Simulation summary

According to r2SCAN, SnSb3 in Pmm2 has a density of electronic states g(E) within roughly 0.4 eV on either side of the Fermi level of 0.408 states/eV per atom.
According to MS-B86bl, an indium atom occupying a gallium lattice site (6-fold site) in BaIr2Ga3 in Cmcm, orthorhombic (substitution level 1/12) has a density of electronic states g(E) within roughly 0.4 eV on either side of the Fermi level of 0.425 states/eV per atom.
According to r²SCAN+rVV10, Sc2RuCo in P4/mmm has a density of electronic states g(E) within roughly 0.4 eV on either side of the Fermi level of 0.558 states/eV per atom.
In the lab, CoPt (CuAuI type, P4/mmm) shows an ordered moment of 1.6 μB (for Co, ordered). At the MS-B86bl level, CoPt in R3m shows a density of electronic states g(E) within roughly 0.4 eV on either side of the Fermi level of 0.956 states/eV per atom, a DOS spin polarization near E_F of -40.22 % and a largest on-site spin moment of 1.969 μB.
At the PBEsol level, Sr2LaF8 in Immm, orthorhombic shows a density of electronic states g(E) within roughly 0.4 eV on either side of the Fermi level of 0.454 states/eV per atom, a Hill-averaged shear modulus G_H of 35.11 GPa, an isotropic Young's modulus in the Voigt–Reuss–Hill (VRH) scheme of 90.23 GPa, a polycrystalline Poisson's ratio ν (Hill average) of 0.285, a longitudinal sound speed in the polycrystalline material of 4.754 km/s and a transverse elastic wave velocity in the polycrystal of 2.607 km/s.
According to r2SCAN, a neutral oxygen interstitial defect in BaMgAu2Zn2 in C2/m, monoclinic (supercell of 24 atoms) has a density of electronic states g(E) within roughly 0.4 eV on either side of the Fermi level of 0.355 states/eV per atom.
According to LDA, a neutral Al-on-Ag antisite (next to 9 Ag and 3 Al) in Ag3Al in C2/c (32-atom cell) has a density of electronic states g(E) within roughly 0.4 eV on either side of the Fermi level of 0.272 states/eV per atom.
According to vdW-DF-cx, δ-tungsten mononitride has a density of electronic states g(E) within roughly 0.4 eV on either side of the Fermi level of 0.515 states/eV per atom.
At the WC level, γ-TiCu shows a density of electronic states g(E) within roughly 0.4 eV on either side of the Fermi level of 0.616 states/eV per atom.
At the LDA level, Sn substituting for Ge (4-fold site) in Sr2MgAu4Ge3 in C222 (1 in 9) shows a density of electronic states g(E) within roughly 0.4 eV on either side of the Fermi level of 0.417 states/eV per atom.
At the r2SCAN level, a neutral gallium antisite on the arsenic site (site 1 of 3) in Ga7AlN5As3 in Cm, monoclinic (supercell of 32 atoms) shows a density of electronic states g(E) within roughly 0.4 eV on either side of the Fermi level of 0.086 states/eV per atom.
At the WC level, Nb5Rh in P2/m shows a density of electronic states g(E) within roughly 0.4 eV on either side of the Fermi level of 0.872 states/eV per atom.